compound, symmetry, case, theory, substitution energy [eV]
rhombohedral ZrLaN₂, R3̄m, "substitutional molybdenum on the zirconium site, 1 out of 7", r²SCAN+SOC, 3.71